DFT results

| Crystal | Symmetry | Theory | Computed bandgap energy E<sub>g</sub> from HISS [eV] |
|---|---|---|---|
| TiCrC2 | P63/mmc | HISS | 0.00 |